single H trapped at an O vacancy in amorphous In–Sn–O with an In:Sn cation ratio of 1:1 by DFT-HSE06 (remark: a learned potential made the glass; not checked against measurements) → std. dev. of ΔEr per H over sites, vacancy filled from H2 gas, charge 0 when empty and +1 when filled, Fermi level at the conduction band minimum 0.35 eV, std. dev. of ΔEr per H over sites, vacancy filled from H2 gas, charge +2 when empty and +1 when filled, Fermi level at the conduction band minimum 0.37 eV
single H trapped at an O vacancy in amorphous In–Ti–O with an In:Ti cation ratio of 5:1 by HSE06 (relaxed in HSE06) (remark: a learned potential made the glass; not checked against measurements) → std. dev. of ΔEr per H over sites, vacancy filled from H2 gas, charge 0 when empty and +1 when filled, Fermi level at the conduction band minimum 0.43 eV